Computed values

We ran r2SCAN on BaCaTi2O6 [Amm2] (at 600 K) and found that its 50% thermal conductivity accumulation frequency at 100 nm grain size is 91 cm^-1 and its 90% thermal conductivity accumulation frequency at 100 nm grain size is 398 cm^-1. When RbNaTiO3 [C2/c] is calculated with r2SCAN, the Froehlich coupling parameter of the electron polaron is 5.16, the electron polaron binding energy is 304 meV, the Fröhlich α (holes) is 6.66 and the average LO phonon energy is 56 meV.